First-principles data

At the DFT (r2SCAN) level, Ga5AlPAs5 [Cm] shows a lattice parameter a of 17.36 Å, a unit-cell edge length b of 3.983 Å and a c of 7.967 Å.
At the DFT (PBEsol) level, a neutral Rh-on-Ru antisite in RuRh2Co [P4/mmm] (32-atom cell) shows a density of states within about 0.4 eV of the Fermi energy of 1.223 states/eV per atom, an electron spin polarization in an energy window around E_F of -16.27 % and a highest spin moment of any atom of 1.674 μB.
At the r²SCAN+rVV10 level, the (110) surface of Ir3InAl2 [P4/mmm] (6.3 Å film) shows a workfunction of 4.97 eV.
At the DFT (r2SCAN) level, trigonal RaCd₂As₂ [P-3m1, no. 164] shows a lattice parameter a of 4.580 Å and a c of 7.939 Å.
According to r²SCAN+D3(BJ)-ATM, monoclinic CaAu₆Zn₆ [C2/m, no. 12] has a density of states within about 0.4 eV of the Fermi energy of 0.276 states/eV per atom.
According to hybrid DFT (HSE06), an atomically thin sheet of Ta₆Mo₆S₁₁NSe₁₂ has a density of states within about 0.4 eV of the Fermi energy of 0.272 states/eV per atom.
At the DFT (r2SCAN) level, Zr substituting for La (next to 4 Ag, 6 La and 4 Mg) in Mg2La3Ag [C2/m] (1 in 12) shows a lattice parameter a of 5.555 Å, a unit-cell edge length b of 16.31 Å, a c of 3.876 Å, a mean dopant-site bond length (CN = 14) of 3.436 Å and a ΔV_atom/V_atom of -2.875 %.
At the DFT (PBEsol) level, monoclinic ordered Sn₀.₂₅Si₀.₂₅Ge₀.₅Se₂ [C2, no. 5] shows a static dielectric constant ε_0 of 11.4.